First-principles data

1. non-crystalline HfO2 layer over a non-crystalline In3GaZn2O8 underlayer, Zn atom (bonded to 3 O at 1.84 to 2.07 Å and 1 N at 1.92 Å; bonded to the added N; 1.9 Å into the amorphous In3GaZn2O8 from the interface) at N on O's site with added H (charge +3; spin moment 1 μB; 1.8 Å into the amorphous In3GaZn2O8 from the interface) in a stack: PBEsol ΔSCF on HSE06 geometries (remark: atoms' shifts narrowly missed their lab check; one small model of the interface; includes a wider rearrangement of the stack; atoms move off their sites; a lower structure may be missing) Zn 2p chemical shift due to initial-state effects, relative to the same atom in the defect-free system 0.85 eV, Zn 2p ΔBE, final-state part (with defect minus without, same atom) -0.45 eV